DFT results

compound & case & method & remark & result \\
\hline
bare Mo(110) surface & Al atom (in CH3Al; bonded to C, and to 4 Mo of the surface) of the adsorbed product of the step AlMe2* → AlMe* + Me* (earlier: AlMe3 monomer dissociates at its bond to Me), adsorbate coverage of 0.89 per nm² & r2SCAN ΔSCF on r2SCAN+rVV10 geometries & its lab check passed, but had no case like this; its calibration, in a metal, may not carry over; the product may have lower forms & Al 2p3/2 core-electron binding energy (CEBE) from E$_{F}$ on a scale anchored to one measured line 71.91 eV \\
pristine RuAl (110) facet & surface Al atom (bonded to 6 Ru and 4 Al, and to F of the adsorbate; level with the adsorbate-free surface's top heavy atom) beside intact adsorbed BF3, adsorbate coverage of 1.00 per nm² & r2SCAN ΔSCF on r2SCAN+rVV10 geometries & its lab check passed, but had no case like this; its calibration, in a metal, may not carry over & Al 2p3/2 core-electron binding energy (CEBE) from E$_{F}$ on a scale anchored to one measured line 72.31 eV \\
amorphous Al2O3 with 7.2 F per nm² & surface Al atom (bonded to F and 4 O, and to Cl of the adsorbate; 1.8 Å below the adsorbate-free surface's top heavy atom) beside intact adsorbed HCl, coverage 0.90 per nm² & r2SCAN ΔSCF on r2SCAN+rVV10 geometries & its lab check passed, but had no case like this; one small patch, and a learned potential made the glass; the surface is metastable, as it has a lower form; its calibration, in a metal, may not carry over; a bond of the surface opens & BE(Al 2p3/2) relative to E$_{vac}$ of the surface prior to adsorption (single-line experimental calibration) 81.93 eV \\
pristine am-InGaZnO$_{4}$ surface & Al atom (in CH3Al; bonded to C, and to 2 O of the surface) of the adsorbed product of the step AlMe2* → AlMe* + Me* (earlier: AlMe3 monomer dissociates at its bond to Me), adsorbate coverage of 0.86 per nm² & r2SCAN ΔSCF on r2SCAN+rVV10 geometries & its lab check passed, but had no case like this; one small patch, and a learned potential made the glass; its calibration, in a metal, may not carry over; the product may have lower forms & BE(Al 2p3/2) relative to E$_{vac}$ of the surface prior to adsorption (single-line experimental calibration) 79.54 eV \\